First-principles data

r2SCAN with half a core hole run on gallium zinc oxide (amorphous, 1 Ga per 1 Zn), O atom (of a hydroxyl; neighbours Zn at 1.92 Å (which has 4 O), Zn at 2.11 Å (4 O), Zn at 2.21 Å (4 O); H at 0.976 Å; 0.98 Å from the defect) at interstitial H (charge +1; as a hydroxyl; nearest metals Zn at 2.4 Å, Zn at 2.4 Å, Zn at 2.4 Å, Zn at 2.7 Å and Ga at 2.7 Å) (remark: such values missed their lab check; a learned potential made the glass) finished: shift of the onset of the O K-edge absorption (relative to the same atom without the defect) = 2.08 eV, shift of the centroid of the O K-edge absorption (relative to the same atom without the defect) = 1.45 eV
PBE0-D3(BJ)//ωB97X-D3(BJ) run on the gas-phase protolysis WO(CH3O)3Cl + CH3OH → WO(CH3O)4 + HCl (remark: the same calculation in ωB97M-V missed its lab check on transition metals' reaction enthalpies) finished: reaction enthalpy at 298 K = 26.6 kJ/mol
rev-vdW-DF2//r2SCAN+rVV10 run on α-quartz SiO₂(0001) surface with a coverage of 9.7 F per nm², etch step (*O)SiF3 + Cl(g) → *O• + SiClF3(g) (Cl• breaking the last Si-O back bond, from the Si side; once the site has reacted with 1 HF), 1.44 nm² surface cell (remark: not checked against measurements) finished: desorption energy of the gaseous product = 0.35 eV
DFT-r2SCAN run on single interstitial Mo atom in a-Y₂O₃, q = +1, midgap Fermi level, mean over the most stable site in each supercell (remark: not checked against measurements; a learned potential made the glass; the glass settled further in some cells) finished: solution energy (against bulk Mo) = 2.18 eV, solution energy (against a free Mo atom) = -3.43 eV
optB88-vdW//rev-vdW-DF2 run on elementary step Si₂H₆* → SiH₃SiH₂* + H* on TaSi₂(101̄2) (Si termination) with CH₃ pre-adsorbed at 7.9 per nm², surface cell area 1.53 nm² (remark: the same calculation in rev-vdW-DF2 missed its lab check on clean surfaces' barriers; the surface itself rearranges; the layer rearranges into a higher form than its reference, and a lower one may exist; an adsorbed state may be short-lived; the layer has a lower arrangement that the search missed; the barrier may be too low, as DFT didn't follow the whole path) finished: reverse activation barrier from the separately adsorbed products = 1.47 eV
LAK + Landauer transport run on symmetric Σ5 [001] tilt grain boundary on the (210) plane of CsCl-type NiAl containing Cu in place of Al, 2.73 at/nm² of solute (remark: the same calculation in r2SCAN missed its lab check on pure metals' clean boundaries; may not be converged) finished: specific resistance added to the clean boundary's = 0.101 fΩ m², specific resistance = 0.952 fΩ m², mean electron reflection probability = 49.1 %, Landauer conductance per area = 0.5157 ×10¹⁵ S/m²
PBEsol on r2SCAN geometries run on NbB2 [P6/mmm], Be on B's site (remark: not checked against measurements) finished: solution energy (against bulk Be and bulk B) = 0.09 eV
DFT-HSE06 run on HfZrO4 [Pc], Sc on Hf's site next to Sc on Hf's site, polar orthorhombic phase, Hf and Zr in alternate (001) planes, charge -1, spin 1/2, about C1 symmetry, nucleus: Sc with 7 O at 2.11 to 2.31 Å, part of the defect, 2.15 Å from the atom with the most spin (remark: transition-metal guests' couplings missed their lab check; this charge is never the stable one) finished: isotropic ⁴⁵Sc hyperfine coupling a = -16.1 MHz, axial ⁴⁵Sc hyperfine coupling b (A∥ = a + 2b) = -0.30 MHz
r2SCAN ΔSCF run on amorphous In-Ga-Zn oxide (In:Ga:Zn = 1:1:2), Ga atom (neighbours O at 1.83, 1.86 and 1.88 Å; H at 1.61 Å; nearest metal Ga at 3.05 Å; 1.61 Å from the defect) at an O vacancy holding two H (charge 0; as two H on metals; the missing O was bonded to 1 Ga and 2 Zn; nearest metals Ga at 1.9 Å, Zn at 1.9 Å, Zn at 2.1 Å, Zn at 3.1 Å and Ga at 3.3 Å) (remark: not checked against measurements; a learned potential made the glass) finished: core-level Ga 2p binding-energy shift (relative to its element's mean in the defect-free film) = 0.12 eV
r2SCAN-D4//ωB97X-D3(BJ) run on reaction Cr(C₆H₆)(g) + e⁻ → Cr(g) + C₆H₆⁺(g) + 2e⁻ (remark: not checked against measurements) finished: thermochemical threshold energy at 0 K = 9.28 eV
DFT-r2SCAN run on indium zinc oxide (amorphous, 2 In per 1 Zn), Zn atom (bonded to 4 O; to 5 O without the defect; 2.41 Å from the defect) at an O vacancy (charge +2; the missing O was bonded to 3 In and 1 Zn; nearest metals In at 2.0 Å, Zn at 2.4 Å, In at 2.5 Å, In at 2.6 Å and Zn at 3.2 Å) (remark: such values missed their lab check; a learned potential made the glass) finished: quadrupole coupling C_Q of ⁶⁷Zn = -21.1 MHz, field-gradient asymmetry η = 0.87
HISS run on O interstitial near the amorphous ZrO₂/amorphous SiO₂ interface, 0.8 Å from interface 1 in a-ZrO₂, bonded to 2 O for q = +2 and to 3 Zr for q = -2 (remark: one site in one model; shallow levels aren't counted; the defect moves or rebonds away from this site; its depth differs with its charge) finished: stable charge with the Fermi level at the VBM of amorphous ZrO2 = 2 e, stable charge with the Fermi level at the CBM of amorphous ZrO2 = -2 e
PBEsol on HSE06 geometries run on argutite (GeO₂), point defect Ir_Ge, charge +1, spin 1, about D2h symmetry, nucleus: Ir with 6 O at 1.92 to 1.93 Å, part of the defect and with the most spin (remark: transition-metal guests' couplings missed their lab check; much of the isotropic part may be the PAW potential's error; the PAW potential made test molecules' isotropic parts too large; the orbital term is left out, and may be large; the isotropic part lacks core polarization) finished: isotropic ¹⁹³Ir hyperfine coupling a = -49.8 MHz
PBEsol on r2SCAN geometries run on IrO₂ [P4₂/mnm, No. 136], interstitial vanadium (remark: not checked against measurements) finished: solution energy (against bulk V) = 0.12 eV
DFT-HSE06 run on wurtzite GaN, F_N–Cd_Ga, global-minimum configuration found for each charge state (remark: not checked against measurements) finished: change in formation energy at a hydrostatic volume change of -1.5% (charge -1, Fermi level at the valence band top) = 228 meV, change in formation energy at a hydrostatic volume change of +1.5% (charge -1, Fermi level at the valence band top) = -232 meV, change in formation energy at -2% biaxial strain in the (001) plane (charge -1, Fermi level at the valence band top) = 98 meV, change in formation energy at -1% strain under uniaxial stress along [100] in the most favourable orientation (charge -1, Fermi level at the valence band top) = -31 meV, change in formation energy at +1% strain under uniaxial stress along [100] in the most favourable orientation (charge -1, Fermi level at the valence band top) = -87 meV
LAK + Landauer transport run on Cl at the (10-13)[1-210] symmetric tilt grain boundary in hcp Ru, substituting for Ru, 4.5 solute atoms per nm² (remark: the same calculation in r2SCAN missed its lab check on pure metals' clean boundaries; may not be converged) finished: specific resistance added to the clean boundary's = 0.285 fΩ m², specific resistance = 0.603 fΩ m², mean electron reflection probability = 51.6 %, Landauer conductance per area = 0.8559 ×10¹⁵ S/m²
HSE06-D3(BJ)//r2SCAN+rVV10 run on LaF₃ bulk [P-3c1], etch reaction LaF3(s) + PEt3(g) → LaF3(PEt3)(g) (remark: only r2SCAN+rVV10 has a lab check's verdict) finished: overall reaction energy per atom removed = 3.34 eV
RPBE run on interstitial O at the coincidence interface of IrAl(110) with O-terminated α-quartz SiO2(0001), one solute atom per 1.27 nm², matched at 10:6 surface cells, rotated by 0°, SiO2 strained by 1.4% and -0.6% (remark: the same calculation in r2SCAN missed its lab check; an idealized interface, with no sites tried inside the SiO2; the partner has distorted; may depend strongly on the coverage; the conductor would break within itself first; the fracture surfaces are metastable; the bare oxygen-rich face may have a lower form) finished: Rice-Wang change in the work of separation per solute atom (negative if embrittling) (solute on the IrAl fracture surface) = -1.95 eV
PBEsol on rescaled r2SCAN geometries run on CoSi₂ [Fm3̄m, No. 225], Hᵢ diffusion (remark: not checked against measurements) finished: migration barrier for diffusion in three dimensions (without zero-point energy) = 0.28 eV, migration barrier for diffusion in three dimensions (with zero-point energy from r2SCAN) = 0.24 eV
DFT-PBEsol run on rhenium cluster containing 3 atoms, supported on rhodium(111), most stable flat-lying geometry finished: shortest Re-Re distance within the cluster = 2.41 Å, shortest distance to a surface Rh atom = 2.48 Å, net Bader charge on the cluster = 0.81 e, net Hirshfeld spin moment on the cluster = 0.0 μB, adhesion energy against the free cluster frozen in this shape (positive if bound) = 12.74 eV
DD-PBE0 on HSE06 geometries run on beta-Ga₂O₃, Zn_Ga–Ge_Ga, charge +1, spin 1/2, on the Ga site with 4 O at a mean 1.84 Å and the Ga site with 4 O at a mean 1.84 Å, about C1 symmetry, nucleus: Zn with 4 O at 1.87 to 2.01 Å, part of the defect, 2.01 Å from the atom with the most spin (remark: the isotropic part lacks core polarization) finished: isotropic ⁶⁷Zn hyperfine coupling a = -12.3 MHz, axial ⁶⁷Zn hyperfine coupling b (A∥ = a + 2b) = -1.25 MHz
PBEsol ΔSCF on r2SCAN+rVV10 geometries run on InP(110) (clean surface), surface P atom (bonded to 3 In, and to W of the adsorbate; 0.3 Å below the adsorbate-free surface's top heavy atom) beside the adsorbed product of the step WF6 → WF5* + F*, 0.68 nm⁻² coverage (remark: its lab check passed, but had no case like this; the product may have lower forms; less sure, as electrons probably drifted into a level that the hole pulls down) finished: core-level P 2p3/2 binding energy (from the vacuum level of the adsorbate-free surface, calibrated to one measured line) = 133.77 eV, core-level P 2p3/2 binding-energy shift (relative to the substrate's own line) = 0.27 eV
DFT-HSE06 run on wurtzite AlN, Sc_Al–Mg_Al, charge 0, spin 1/2, about Cs symmetry, nucleus: Al with 4 N at 1.89 to 1.90 Å, 2.86 Å from the atom with the most spin (remark: the isotropic part lacks core polarization) finished: isotropic ²⁷Al hyperfine coupling a = 8.12 MHz, axial ²⁷Al hyperfine coupling b (A∥ = a + 2b) = 0.42 MHz
r2SCAN with semicore states run on gallium zinc oxide (amorphous, 1 Ga per 2 Zn), Ga atom (bonded to 4 O at 1.80 to 1.88 Å), quenched, defect-free, sample ID 6 (remark: such values missed their lab check; a learned potential made the glass; the sign means little, as η is near 1) finished: quadrupole coupling C_Q of ⁷¹Ga = -12.9 MHz